Calculated properties

r²SCAN+rVV10 run on OH-terminated amorphous Al2O3 (7.2 OH nm⁻²), reaction [C4H10O3P]* + Mo(cht)(CO)3 → [C4H10O3P]Mo(cht)(CO)2* + CO (Mo(cht)(CO)3 = tricarbonyl(cycloheptatriene)molybdenum) at a full inhibitor layer of butylphosphonic acid (bound by BuPO3H2 + OH* → PC4H10O3* + H2O; 5.4 per nm²), less one molecule per cell,, supercell area of 1.11 nm² (remark: an unconfirmed saddle; one patch of a glass that a learned potential made; the reference layer relaxed to a lower form; the slab has a lower form) finished: reacting Mo···O separation at the transition state = 2.58 Å, reacting Mo···C separation at the transition state = 2.74 Å
DD-RSH-CAM run on aluminium antimonide (AlSb) (F-43m), Si in an interstitial position finished: Si–Al nearest-neighbour bond length for charge 0 = 2.51 Å, Si–Al nearest-neighbour bond length for charge -2 = 2.33 Å